Formula	Space group	Case	Functional	Remark	Result
BaMoF6	R-3	-	PBEsol+SOC	-	maximum atom-resolved spin moment 1.670 Bohr magnetons; highest atom-resolved orbital moment mL in absolute value 0.327 Bohr magnetons
orthorhombic Li3PSe4	Pmn2_1	(010) biaxial strain, ε∥ = -2.4%, ε⊥ = 0	HISS	-	calculated band-gap energy 3.4 eV
trigonal H6NiPdRb2	P-3m1	using the K2PdNiH6 cell parameters	OFR2	doubtful: the gap is so narrow that the bands may be crossed or inverted	calculated band-gap energy 0.1 eV
tetragonal As4Hg2SiSn	I-42m	-	DFT-r2SCAN	-	ρ_calc 6.684 g/cm^3; mean NN distance 2.487 Å; lattice constant a 5.858 Å; c-axis length 12.27 Å; ⟨d⟩ from the Hg site to its 4 NNs 2.631 Å
triclinic Hg3Pb2Rb2S8	P-1	-	MS0	-	hole eff. mass (directional harmonic avg.) 1.219 m0
orthorhombic C2Cr3	Cmcm	+2.4% axial strain in the [010] direction	optB86b-vdW	-	near-Fermi-level density of states (DOS, window half-width ≈ 0.2 eV) 0.725 states/eV per atom
cubic CrMn2	Fd-3m	using the WMn2 cell parameters	MS2	doubtful	near-Fermi-level density of states (DOS, window half-width ≈ 0.2 eV) 0.506 states/eV per atom; degree of spin polarisation around EF 16.43 %; maximum atom-resolved spin moment 2.831 Bohr magnetons
Sr3Fe2PbO9	P-3m1	-	DFT-PBEsol	-	magnetic moment 0.4 μ_B/atom
Bi2AsS	R-3m	-	N12	-	near-Fermi-level density of states (DOS, window half-width ≈ 0.2 eV) 0.387 states/eV per atom; mean Fermi speed 8.805 10⁵ m/s
cubic La2O7Pd2	Fd-3m	-	DFT-r2SCAN	-	E_form -2.0 eV per atom
Co2Pd3Mn4	C2/m	-	DFT-PBEsol	-	ρ_calc 9.352 g/cm^3; mean NN distance 2.445 Å; lattice constant a 10.72 Å; lattice constant b 3.800 Å; c-axis length 5.936 Å; lattice parameter β (conventional cell) 105.3 °
CuHg2GaTe4	I-4	-	DFT-PBEsol	without LO-TO splitting	highest phonon wavenumber at q = 0 (without LO–TO splitting) 203 cm⁻¹
YUO4	P4/mmm	+1.6% biaxial strain in the (001) plane	DFT-PBEsol	-	maximum atom-resolved spin moment 1.079 Bohr magnetons; E_strained − E_unstrained 9.053 meV/atom; ⟨σ∥⟩ (tension positive) 7.440 GPa
cubic CaFe3O4	Pm-3m	uud spin arrangement	DFT (LDA)	-	magnetic moment 0.5 μ_B/atom
triclinic Cu2HPS4	P1	-	DD-RSH-CAM	-	calculated band-gap energy 2.7 eV
rhombohedral AuCd2Zn3	R-3m	ε_biax = +1% in the (0001) plane	SevenNet-l3i5 (machine-learned potential)	-	E_strained − E_unstrained 0.502 meV/atom; ⟨σ∥⟩ (tension positive) 0.450 GPa